Computed values

According to DFT (LDA), Ag on the Ti site (Ag_{Ti}) in rutile titanium dioxide (space group P42/mnm) (1 in 16) has a total spin moment ms of the cell of 1 μ_B and a maximum atom-resolved spin moment of 0.289 μ_B.
At the DFT-PBEsol level, B on the Si site (B_{Si}) in orthorhombic magnesium silicon nitride (space group Pna21) (25% B) shows a total spin moment ms of the cell of 0.955 μ_B and a maximum atom-resolved spin moment of 0.216 μ_B.
According to DFT-PBE, Ge on the In site (Ge_{In}) (site 1 of 2) in Ag1 Cu1 In2 Te4 (space group I-4) (1 in 8) (remark: doubtful) has a total spin moment ms of the cell of 0.494 μ_B and a maximum atom-resolved spin moment of 0.042 μ_B.
According to DFT-r2SCAN, a neutral Li vacancy defect (Vac_{Li}) in K1 Li1 Mn1 O2 (space group C2/m) (30-atom cell) has a total spin moment ms of the cell of 29 μ_B and a maximum atom-resolved spin moment of 4.227 μ_B.
According to revTPSS, Mg substituting for Al (site 1 of 2) in InGaAl2N4 (space group Cm) (25% Mg) has a total spin moment ms of the cell of 0.965 μ_B and a maximum atom-resolved spin moment of 0.267 μ_B.
According to r²SCAN+rVV10, a neutral H interstitial (H_{i}) in layered perovskite potassium tetrafluoromanganate(II) (28-atom cell) has a total spin moment ms of the cell of 1 μ_B and a maximum atom-resolved spin moment of 4.160 μ_B.
According to DFT-PBEsol, neutral interstitial Rb (Rb_{i}) in F12 O1 Rb2 Zr3 (space group R-3m) (36-atom cell) has a total spin moment ms of the cell of 1 μ_B and a maximum atom-resolved spin moment of 0.086 μ_B.
According to r²SCAN+D4, a neutral Bi vacancy defect (Vac_{Bi}) in Ba1 Bi2 Mg2 (space group P-3m1) (under +1.5% of biaxial strain in the (0001) plane, 30-atom cell) (remark: doubtful) has a total spin moment ms of the cell of 0.333 μ_B and a maximum atom-resolved spin moment of 0.013 μ_B.
At the DFT-PBE level, a neutral Zr vacancy defect (Vac_{Zr}) (site 1 of 2) in ordered Hf0.25Zr0.75O2 (space group P-4m2) (48-atom cell) shows a total spin moment ms of the cell of 4 μ_B and a maximum atom-resolved spin moment of 0.623 μ_B.
At the DFT-PBEsol level, a neutral Ga vacancy defect (Vac_{Ga}) (6-fold site) in Al1 Ga1 O3 (space group R3) (40-atom cell) shows a total spin moment ms of the cell of 3 μ_B and a maximum atom-resolved spin moment of 0.253 μ_B.
According to DFT-PBE, Ti on the Sc site (Ti_{Sc}) in Al2 In1 O6 Sc1 (space group R3) (1 in 4) has a total spin moment ms of the cell of 1 μ_B and a maximum atom-resolved spin moment of 0.959 μ_B.
At the DFT-r2SCAN level, a neutral Rb vacancy in CsRbTeBr6 (space group F-43m) (36-atom cell) shows a total spin moment ms of the cell of 0.999 μ_B and a maximum atom-resolved spin moment of 0.030 μ_B.
At the DFT-r2SCAN level, C on the N site (C_{N}) (site 1 of 8) in ordered Si0.5Ge2.5N4 (space group Pm) (1 in 16) shows a total spin moment ms of the cell of 1 μ_B and a maximum atom-resolved spin moment of 0.413 μ_B.
At the HSEsol level, a neutral Mg vacancy defect (Vac_{Mg}) (6-fold site) in magnesium antimonide (space group C2/m) (under -2% of biaxial strain in the (10-10) plane, 30-atom cell) (remark: doubtful) shows a total spin moment ms of the cell of 0.000 μ_B.
According to DFT-PBE, S on the N site (S_{N}) (site 2 of 7) in Al2 N7 Sc2 Y3 (space group R3m) (1 in 21) (remark: doubtful) has a total spin moment ms of the cell of 0.333 μ_B and a maximum atom-resolved spin moment of 0.025 μ_B.
At the DFT (LDA) level, a neutral N vacancy defect (Vac_{N}) (site 1 of 2) in β-germanium nitride (space group P63/m) (28-atom cell) (remark: doubtful) shows a total spin moment ms of the cell of 0.481 μ_B and a maximum atom-resolved spin moment of 0.129 μ_B.